{"compound": "(11-20) hexagonal ZrWC2 surface", "space_group": "P-6m2, #187", "system": "thickness t = 9.3 Å", "method": "r2SCAN", "computed energy gap [eV]": 0.00}
{"compound": "(110) tetragonal MoGeSi surface", "space_group": "I4mm, #107", "system": "thickness t = 9.2 Å", "method": "vdW-DF-C09", "computed energy gap [eV]": 0.00}
{"compound": "θ-Al2O3", "space_group": "C2/m", "system": "(100) surface, 22.7 Å film", "measured": "bulk Al2O3 (θ, C2/m): band gap = 7.4 eV", "method": "HSE06@PBE", "computed energy gap [eV]": 6.26}
{"compound": "GeSnO2", "space_group": "Cm", "method": "HSE06@PBE", "computed energy gap [eV]": 1.17}
{"compound": "AgLiSe", "space_group": "F-43m", "method": "PBE", "computed energy gap [eV]": 0.21}
{"compound": "orthorhombic ordered Cd0.25Mg0.75S0.25Te0.75", "space_group": "Pmm2, #25", "method": "r2SCAN+D4", "computed energy gap [eV]": 2.00}
{"compound": "monoclinic ordered Hf0.75Zr0.25S1.25Se0.75", "space_group": "Pm, #6", "system": "two-dimensional (2D) nanosheet, 2-layer stack", "method": "HSE06@PBE", "computed energy gap [eV]": 1.54}
{"compound": "In2TeSe", "space_group": "R3m", "system": "sheet, 2 layers", "method": "PBE+D4", "computed energy gap [eV]": 0.82}
{"compound": "Mg4SeTe3", "space_group": "Cm", "method": "HSEsol", "computed energy gap [eV]": 2.71}
{"compound": "γ-P3N5", "space_group": "Imm2, #44", "measured": "P3N5 (amorphous): optical gap = 5.1 eV (film, approximate value)", "method": "r2SCAN", "computed energy gap [eV]": 3.24}
{"compound": "Ga2Al2NAs3", "space_group": "Cm", "method": "PBE0@PBE", "computed energy gap [eV]": 1.73}
{"compound": "orthorhombic CsRb6Na5O12", "space_group": "Pmm2, #25", "method": "PBE+D3", "computed energy gap [eV]": 1.49}
{"compound": "monoclinic SrHfZn2Cd2Sb4", "space_group": "P2/m, #10", "method": "LAK", "computed energy gap [eV]": 0.00}
{"compound": "zinc-blende InSb", "measured": "band gap = 0.18 eV (cubic, 300 K)", "method": "mBJ", "remark": "doubtful: so small a gap may close between the k-points", "computed energy gap [eV]": 0.09}
{"compound": "rhombohedral ordered Na0.5Li0.5NbO3", "space_group": "R3, #146", "method": "PBE0@PBE", "computed energy gap [eV]": 5.77}
{"compound": "Lu2O3", "system": "(0001) surface slab, thickness ~12 Å, S replacing the outermost O atoms", "method": "HSE06", "computed energy gap [eV]": 3.31}